Simulation summary

compound	symmetry	case	functional	remark	result	experimental value
C10H4Br2N4S4	P2_1/c, no. 14	-	rVV10	-	lowest zone-center optical phonon frequency (negative if imaginary) 30.05 cm^-1	-
Ca3SO6	R-3	-	MACE-MPA-0 (machine-learned potential)	-	lowest zone-center optical phonon frequency (negative if imaginary) 131.8 cm^-1	-
LiHfIrGe	F-43m	-	MACE-MPA-0 (machine-learned potential)	-	lowest zone-center optical phonon frequency (negative if imaginary) 144.3 cm^-1	-
InAu2Sb	P4/mmm, no. 123	-	SevenNet-l3i5 (machine-learned potential)	-	lowest zone-center optical phonon frequency (negative if imaginary) 14.29 cm^-1	-
SrScAgTe3	Cmcm, no. 63	-	MACE-MPA-0+D3(BJ) (machine-learned potential)	-	lowest zone-center optical phonon frequency (negative if imaginary) 39.97 cm^-1	-
Ge7C	P-43m	-	GGA-PBEsol	-	lowest zone-center optical phonon frequency (negative if imaginary) 80.02 cm^-1	-
Au4CuGa	Cmmm, no. 65	-	GGA-PBEsol	-	lowest zone-center optical phonon frequency (negative if imaginary) 62.60 cm^-1	-
RhCuSn3	I4mm	-	PET-OMat-S (machine-learned potential)	-	lowest zone-center optical phonon frequency (negative if imaginary) 27.89 cm^-1	-
ordered Hf0.5Zr0.5VN2	R3m, no. 160	-	PET-OMat-S (machine-learned potential)	-	lowest zone-center optical phonon frequency (negative if imaginary) 101.1 cm^-1	-
Ru2Rh4Ni5	P-1, no. 2	-	MACE-MPA-0 (machine-learned potential)	-	lowest zone-center optical phonon frequency (negative if imaginary) 108.6 cm^-1	-
Cr5Fe	Cmmm, no. 65	-	MEAM (force field)	-	lowest zone-center optical phonon frequency (negative if imaginary) 137.4 cm^-1	-
MoPdSi	Pnma	-	r²SCAN	-	lowest zone-center optical phonon frequency (negative if imaginary) 89.68 cm^-1	-
C8H6Te2	P2_1/c, no. 14	-	r²SCAN+D3(BJ)	-	lowest zone-center optical phonon frequency (negative if imaginary) 29.71 cm^-1	-
TaWAl6	C2/m, no. 12	-	MACE-MPA-0 (machine-learned potential)	-	lowest zone-center optical phonon frequency (negative if imaginary) 123.2 cm^-1	-
Cd7S2Se2Te3	R3m, no. 160	-	PET-OMat-S+D3(BJ) (machine-learned potential)	-	lowest zone-center optical phonon frequency (negative if imaginary) 14.47 cm^-1	-
BaCu2S2	I4/mmm, no. 139	+1.5% uniaxial strain along [110]	vdW-DF-cx	-	lowest zone-center optical phonon frequency (negative if imaginary) 79.55 cm^-1	-
KBaBi	F-43m, no. 216	-	GGA-PBEsol	-	lowest zone-center optical phonon frequency (negative if imaginary) 79.91 cm^-1; extraordinary minus ordinary refractive index 0.000	-
C18H8N4O2	C2/m, no. 12	at 4 GPa	r²SCAN+D3(BJ)	-	lowest zone-center optical phonon frequency (negative if imaginary) 70.45 cm^-1	-
A-type La2O3	-	+1% biaxial strain in the (11-20) plane	GGA-PBEsol	-	lowest zone-center optical phonon frequency (negative if imaginary) 101.5 cm^-1; mean high-frequency relative permittivity 4.853; polarization-averaged long-wavelength refractive index 2.203	unstrained La2O3 (P-3m1): electronic permittivity = 4 (refractive index squared), refractive index = 2.03 (at 589 nm)
CaPdMn	Imma	-	SevenNet-0 (machine-learned potential)	not the ground state	lowest zone-center optical phonon frequency (negative if imaginary) 70.87 cm^-1	-
PtSiS	Pca2_1, no. 29	-	MACE-MPA-0 (machine-learned potential)	-	lowest zone-center optical phonon frequency (negative if imaginary) 93.55 cm^-1	-
MnFeIr2Co2In2	P-4m2, no. 115	-	PET-OMat-S (machine-learned potential)	-	lowest zone-center optical phonon frequency (negative if imaginary) 55.40 cm^-1	-
LaAuO2	P2/c, no. 13	-	MACE-MPA-0+D3(BJ) (machine-learned potential)	-	lowest zone-center optical phonon frequency (negative if imaginary) 12.30 cm^-1	-
K2NaNF6	Fm-3m	-	SevenNet-0 (machine-learned potential)	-	lowest zone-center optical phonon frequency (negative if imaginary) 53.97 cm^-1	-